formula  symmetry  system  functional  remark  result  experiment
tetragonal FeSe  -  -  rVV10  doubtful: the cells may be in different spin or electronic states, so their differences needn't come from the stated change  bulk modulus 42 GPa  bulk modulus = 31 GPa (high-resolution neutron powder diffraction)
W4Se7Te  Cm  -1.2% (100) biaxial strain  PET-OMat-S+D3(BJ) (machine-learned potential)  -  volume 20.3 Å³/atom  -
In3Al2N2Sb3  Imm2  -  PET-OMAD-S (machine-learned potential)  -  shear modulus (Hill average) 16.90 GPa; Young's modulus (Hill average) 47.10 GPa; Poisson's ratio (Hill average) 0.393; longitudinal speed of sound in a polycrystal 4.074 km/s; transverse speed of sound in a polycrystal 1.709 km/s; elastic Debye temperature 203.2 K  -
SbVN2Cl2  -  sheet  DFT (PBEsol)  -  work function 5.66 eV  -
GeBiSbS4  -  2D sheet  DFT-LDA  doubtful  ionization potential 5.94 eV  -
Hg4CsAs3  P4/mmm  -  PET-MAD-S 1.6 (machine-learned potential)  -  elastic constant C44 8.50 GPa; Poisson's ratio (Hill average) 0.324; longitudinal speed of sound in a polycrystal 2.092 km/s; transverse speed of sound in a polycrystal 1.068 km/s; elastic Debye temperature 116.1 K  -
Al5GaAs6  Pmm2  -1.5% (001) biaxial strain  PET-OMat-S+D3(BJ) (machine-learned potential)  -  volume 22.5 Å³/atom  -
Ni3Co2Tb  Cmmm  -1% (100) biaxial strain  PET-OMat-S (machine-learned potential)  -  volume 13.4 Å³/atom  -
MgZn5O6  R3  at 4 GPa  DFT (PBE)  -  calculated band gap 1.22 eV  -
SnSrO2  P4mm  -  SevenNet-l3i5+D3(BJ) (machine-learned potential)  doubtful: it relaxed to a cell whose proportions differ from the given one's by over 8%  volume 16.0 Å³/atom  -
β-cristobalite SiO2  Fd-3m  +1.2% uniaxial strain parallel to [001]  GLLB-SC  doubtful  hole mass (harmonic mean over directions) 1.780 m_e  -
WVSe4  Cmmm  lattice parameters set to NbWSe4 values  DFT (PBE)  -  magnetic moment 0.13 μB/atom  -
Ir4ScSr  F-43m  +4.5% (001) biaxial strain  MS2  -  density of states within about 0.2 eV of the Fermi level 0.760 states/eV per atom  -
MoW2Si6  C222  -0.75% uniaxial strain parallel to [100]  SCAN  doubtful: the gap is so narrow that the bands may be crossed or inverted  calculated smallest direct gap 0.745 eV  -
SnHf2GeO8  Immm  -1.6% (001) biaxial strain  MACE-MPA-0 (machine-learned potential)  -  volume 11.6 Å³/atom  -
Ni2Pt2Fe  Imm2  -  PET-OMat-S (machine-learned potential)  -  lowest optical phonon at the zone centre (negative if imaginary) 89.46 cm⁻¹  -